First-principles data

Zn3ScP3 in P63/mmc, free holes by r2SCAN with spin–orbit coupling (remark: The undoped crystal's own electrons and holes change the coefficient by 10 μV/K or more up to 10¹⁹ per cm³ at 600 K and up to 10²⁰ at 900 K, and the second set's often at heavier doping and lower temperature too. Those values hang on the gap, and on giving electrons and holes the same relaxation time. r2SCAN usually makes a gap too narrow) -> (S²σ/τ)_max at T = 300 K 5.6 ×10¹⁰ W/(m K² s), (S²σ/τ)_max at T = 600 K 16 ×10¹⁰ W/(m K² s)
scheelite NbLaO4, oxygen vacancy defect by HSE06 -> (−2/−1) double acceptor level below the conduction band 0.52 eV